First-principles data

Q: What does PBEsol give for trigonal MgZnPI (space group P3m1, #156) (+0.8% biaxial strain in the (0001) plane)?
A: The softest optical mode frequency at q = 0 (negative if unstable) is 59.49 1/cm.

Q: What does PET-OMat-S (machine-learned potential) give for hexagonal NbCr₄MoC₆ (space group P6̄m2, #187)?
A: The softest optical mode frequency at q = 0 (negative if unstable) is 111.4 1/cm.

Q: What does SevenNet-0 (machine-learned potential) give for orthorhombic Pb₂TiSnO₆ (space group Pmm2, #25)?
A: The softest optical mode frequency at q = 0 (negative if unstable) is -27.55 1/cm.

Q: What does PBEsol give for YInN2 (space group R-3m) (at 3 GPa)?
A: The softest optical mode frequency at q = 0 (negative if unstable) is 114.3 1/cm and the average electronic part of the relative permittivity is 8.708.